{"compound": "Zn2Hg2MgS5", "space_group": "Imm2, orthorhombic", "method": "HSE06@PBE", "theoretical smallest direct gap [eV]": 2.024}